{"compound": "Na₂GeN₂", "space_group": "I4/mmm, No. 139", "system": "(100) plane strained biaxially by -0.75%", "method": "DFT-HSE06", "c [Å]": 12.40, "density ρ [g/cm³]": 2.981, "mean nearest-neighbor separation [Å]": 1.962, "shortest Ge nearest-neighbour distance [Å]": 1.681, "maximum distance from Ge to its first-shell neighbors [Å]": 1.681, "strain perpendicular to the (100) plane [%]": 0.334}
{"compound": "Ta₂NbPd", "space_group": "P4/mmm, No. 123", "method": "DFT-PBEsol", "mean atomic volume [A^3/atom]": 17}
{"compound": "Au₂ZnSiS₂Te₂", "space_group": "C2, No. 5", "method": "vdW-DF-C09", "harmonic average of the effective mass of holes over crystal directions [m_0]": 0.579}
{"compound": "Y₂IrSi₂", "space_group": "P4/mbm, No. 127", "method": "r²SCAN-L", "ΔH_f [eV atom⁻¹]": -1.0}
{"compound": "Cs₃PS₃", "space_group": "R3m, No. 160", "method": "DFT-r2SCAN", "remark": "without LO-TO splitting", "ω_max(Γ) [1/cm]": 446}
{"compound": "Cs2SrCd2S4", "space_group": "C2/m", "system": "on the lattice of Cs2SrZn2S4", "method": "PBEsol0", "computed direct band gap [eV]": 3.639}
{"compound": "NbMoN", "space_group": "P4/nmm, No. 129", "system": "(001) plane strained biaxially by +1%", "method": "DFT-PBEsol", "mean atomic volume [A^3/atom]": 12}
{"compound": "W₂IrRh", "space_group": "Cmmm, No. 65", "method": "DFT-PBEsol", "resistivity ρ at 300 K [μΩ·cm]": 7}
{"compound": "Pd6Ge2Si", "space_group": "P-62m", "system": "on the lattice of Ni6Ge2Si", "method": "DFT-PBEsol", "300 K lattice-scattering resistivity in the basal plane [μΩ·cm]": 9.122, "300 K lattice-scattering resistivity along c [μΩ·cm]": 6.367, "λ": 0.191, "electron mean free path at room temperature [nm]": 20.33}
{"compound": "LaAuS₂O", "space_group": "P2₁, No. 4", "method": "DFT-PBEsol", "ΔH_f [eV atom⁻¹]": -1.3}
{"compound": "Ta2Ni3Ir", "space_group": "R-3m", "method": "r²SCAN+rVV10", "mean atomic volume [A^3/atom]": 13}
{"compound": "Li₂ZnGeS₄", "space_group": "I4̄2m, No. 121", "method": "DFT-r2SCAN", "remark": "doubtful", "harmonic average of the effective mass of holes over crystal directions [m_0]": 1.354}